Simulation summary

PtCu3Be4(321) surface in Im-3m; r²SCAN; surface energy 1.94 J m⁻²
Fe5GeSi2 in Cmcm, (001) surface; r²SCAN; surface energy 1.65 J m⁻²
W2Si3 in I4/mmm, (105) surface; r²SCAN; surface energy 1.83 J m⁻²
ZnGa4GeSi3O15(001) surface in P21/m; r²SCAN; surface energy 0.48 J m⁻²
Lu2Co3Ga(11-22) surface in P63/mmc; r²SCAN; surface energy 1.78 J m⁻²
TaNiPt in I4mm, (001) surface, no spin; r²SCAN; surface energy 2.58 J m⁻²
Cu6Ga6Te5Se7(111) surface in P1; r2SCAN+rVV10; surface energy 0.57 J m⁻²
Be20PoS19(310) surface in I-4; r²SCAN; surface energy 0.63 J m⁻²
Ba3GeO(100) surface in Pnma; r²SCAN; surface energy 0.46 J m⁻²
IrGe4As3(111) surface in P1; r2SCAN+rVV10 (remark: may be polar); surface energy 1.31 J m⁻²
Zr3Ir3GaSi2(10-10) surface in P-62m; GGA-PBEsol; surface energy 2.49 J m⁻²
Y2Pd6B(0001) surface in R-3m; GGA-PBEsol; surface energy 1.43 J m⁻²
Be4Zn2As2Te3 in I-4m2, (118) surface; r²SCAN (remark: may be polar); surface energy 0.58 J m⁻²
thallium indium disulfide-II(0001) surface; r2SCAN+rVV10; surface energy 0.33 J m⁻²
Li10BaLa4Al4SiO20(001) surface in Cm; r²SCAN (remark: may be polar); surface energy 1.32 J m⁻²
In8Te(01-11) surface in P-3m1; r2SCAN+rVV10; surface energy 0.52 J m⁻²
Al3SbP2(100) surface in Cmc21; r2SCAN+rVV10; surface energy 0.89 J m⁻²
τ7-Fe2Al3Si3(011) surface, no spin; r²SCAN; surface energy 1.70 J m⁻²
TiTaOs2(111) surface in Fm-3m; r²SCAN; surface energy 2.82 J m⁻²
LuZr2NiPt2Sn2Bi in C2221, (310) surface, no spin; r²SCAN; surface energy 1.67 J m⁻²
AlHfTaO6(111) surface in Pbcn; r²SCAN; surface energy 1.43 J m⁻²
γ-ZrNiH3(011) surface, no spin; r²SCAN; surface energy 1.47 J m⁻²
potassium amide(110) surface in P21/m; r²SCAN; surface energy 0.11 J m⁻²
Na3AgAl4O8(110) surface in P-4; r²SCAN; surface energy 1.60 J m⁻²